r2SCAN on HSE06 geometries gives V_Ga–Be_Ga in β-gallia (charge -1, spin 1/2, on the Ga site with 4 O at a mean 1.84 Å and the Ga site with 6 O at a mean 2.00 Å, about C1 symmetry, nucleus: Ga with 5 O at 1.87 to 1.99 Å, part of the defect, 3.3 Å from the atom with the most spin) (remark: this charge is never the stable one; the ground state is unsure) a Voronoi spin population of the atom of -0.002 electrons.